Crystal & Case & Theory & Remark & Result \\
\hline
amorphous HfO2 with 6.7 OH per nm² & C atom (bonded to 3 H and Al) of intact adsorbed AlMeCl2, coverage 0.84 per nm² & r²SCAN+rVV10 & one small patch, and a learned potential made the glass; partly dissociated, with a bond stretched by over 18% & bond length C-H 1.09 Å; bond length C-Al 1.94 Å; height above the adsorbate-free surface's top heavy atom 1.8 Å \\
adsorbate-free β-Si$_3$N$_4$(0001) & C atom (bonded to H and 2 C, and to Si of the surface) of intact adsorbed HfCp(NMe2)3, coverage 0.67 per nm² & r²SCAN+rVV10 & the surface is metastable, as it has a lower form; partly dissociated, with a bond stretched by over 18%; at best metastable, as a reacted form is lower & bond length C-H 1.10 Å; bond length C-C 1.48 Å; bond length C-Si (to the surface) 1.92 Å; height above the adsorbate-free surface's top heavy atom 1.3 Å \\
hydroxyl-terminated alpha-Al$_2$O$_3$(1$\bar{1}$02) with 4.1 terminal and 4.1 bridging OH groups per square nanometer & C atom (bonded to H and 2 C; one of 5 alike) of intact adsorbed aniline, coverage 0.82 per nm² & r²SCAN+rVV10 & - & bond length C-H 1.08 Å; bond length C-C 1.39 Å; height above the adsorbate-free surface's top heavy atom 1.9 Å \\
Si(111), with one Cl on each top Si atom & C atom (in C4H10AlO; bonded to H, O and 2 C) of reacted AlMe2(OiPr) (split into C4H10AlClO (with Cl from the slab, with no bond to the surface) and CH3 (on Si)), coverage 0.87 per nm² & r²SCAN+rVV10 & other products may be lower & bond length C-H 1.10 Å; bond length C-O 1.42 Å; bond length C-C 1.52 Å; height above the adsorbate-free surface's top heavy atom 2.9 Å \\
adsorbate-free Cu (100) facet & C atom (bonded to 3 H and C) of intact adsorbed acetic acid, coverage 0.99 per nm² & r²SCAN+rVV10 & - & bond length C-H 1.09 Å; bond length C-C 1.49 Å; height above the adsorbate-free surface's top heavy atom 4.5 Å \\